Computed values

Calculations on the removal of one surface atom as SiCl2(g) on Si(100)-(2×1):H (one H on each dimer atom) with 5.1 H per nm² replaced by Cl (1.18 nm² cell) with RPBE//r2SCAN+rVV10 (remark: not checked against measurements; an upper bound) yield a removal energy (at the easiest site found, with any ligands taken from the surface) of 4.14 eV. With HSE06//r2SCAN+rVV10, we obtain for the removal of one surface atom as SiI4(g) on (100)-(2×1) Si0.5Ge0.5 with a single H on each dimer atom, after trading 4.9 H per nm² for I (1.23 nm² cell) (remark: not checked against measurements; an upper bound; one random arrangement of the alloy) a removal energy (at the easiest site found, with any ligands taken from the surface) of 4.16 eV. Calculations on the removal of one surface atom as H2O(g) on m-HfO2(-111), initially bare, θ(HF) = 1.5 nm⁻² (1.31 nm² cell) with r2SCAN+rVV10 (remark: not checked against measurements; an upper bound) yield a removal energy (at the easiest site found, with any ligands taken from the surface) of 2.42 eV.